BaSO3 (P21/m) by a learned potential, on a structure that the potential relaxed and DFT didn't => volume of the MLFF-optimized structure without DFT optimization 15.93 Å3/atom, E_f (MLIP energy and geometry, not DFT-relaxed) -2.486 eV/atom, machine-learned force field energy above the hull of competing phases (MLFF-optimised geometry, not optimised by DFT) 85 meV per atom [measured: formation enthalpy = -282.6 kcal/mol (298 K)]
(001) Re3 Ti3 W2 surface (Immm) by r²SCAN (remark: on the first side of (001), next to Re and Ti) => dissociative chemisorption energy of H₂O with fragments on neighbouring sites at the r²SCAN level -3.15 eV
(101) In6 Ir4 La1 surface (I4̄2m) by r²SCAN => specific surface energy 1.21 J/m^2
B1 Hf3 N3 Zr1 (Pm3̄m) by r²SCAN => modulus of rigidity 175 GPa, Young's modulus of elasticity 425 GPa
Nb1 O4 Si1 (I4₁/a) by r²SCAN => bulk elastic modulus 275 GPa
AgSbSe (Pnma) by r²SCAN => ion-clamped dielectric constant (r²SCAN) 13.76
O30 Ti19 (P1) by r²SCAN => volume per atom 10.5 Å3/atom
Li2AuSb (F-43m), (110) surface by r2SCAN+rVV10 => electron work function 3.53 eV
Ge1 Nd4 Se3 (I4/mmm) by r2SCAN+rVV10 => modulus of rigidity 46 GPa, Young's modulus of elasticity 115 GPa
B6 Ca1 Hf1 O18 Sr6 (R3̄) by HSE => computed energy band gap 6.46 eV
La₃Al₅O₁₂ garnet, neutral V_{O} center by HSE => vacancy-induced change in total magnetic moment 0.00 Bohr magnetons
Mg2 Rh3 Sb1 (P3̄m1) by r2SCAN, for its lowest face => surface energy 1.35 J/m^2, electron work function 4.41 eV
PtBi2 (P31m), (0001) surface by r2SCAN+D4 => specific surface energy 0.33 J/m^2
InAsS4 (I-4) by r2SCAN+rVV10 => magnetic moment 0.00 μB per atom
Fe3Co7 (C2/m) by r2SCAN+rVV10 => maximum magnetic moment on an individual atom 3.00 Bohr magnetons, magnetisation μ_0M 2.30 T, magnitude of the spin polarisation of the Fermi-level density of states 62 %, energy of the lowest non-ferromagnetic order relative to the ferromagnetic state 162 meV per magnetic atom [measured: Fe3Co7 (Im-3m): saturation magnetisation = 1.933 T (298 K)]
B1 Mg3 N3 (P6₃/mmc), face: (0 0 1) by r²SCAN => (001) surface energy (lowest-energy termination) 1.61 J/m^2, electron work function ϕ of the (001) facet in its energetically favoured termination 3.65 eV
Ga2GeS (I-42d) by HSE => volume per atom 22.3 Å3/atom
(001) Ge2 Mn1 Pt7 surface (I4/mmm) by RPBE => RPBE-calculated adsorption energy E_ads for OH -0.07 eV, RPBE-calculated adsorption energy E_ads for OOH 3.52 eV, difference in adsorption energies ΔΔE_ads(OH − OOH) at the RPBE level -3.589 eV
γ-Ca₂GeO₄ by r²SCAN => static dielectric constant 7.8
Ag2 S3 Te1 (Cc) by r2SCAN+rVV10 => density 5.39 g/cm3, ΔE vs. competing phases -5 meV per atom, atomization energy per atom 3.10 eV/atom
(100) Al1 O9 V3 surface (C2/c), on: cation, u: V 0.5 by r2SCAN+U with 0.5 eV on V (remark: with the H2O split) => H₂O adsorption energy (ΔE_ads) at a cationic metal or metalloid center -1.70 eV
Br8 K2 Sr3 (C2/m) by r²SCAN => density 3.05 g/cm3, ΔE vs. competing phases 34 meV per atom, atomization energy per atom 3.63 eV/atom
Np1 O6 Sc2 (P321) by r²SCAN => density 6.16 g/cm3, ΔE vs. competing phases 39 meV per atom, atomization energy per atom 6.74 eV/atom
Ag1 La5 Te4 (Immm) by HSE => computed energy band gap 0.00 eV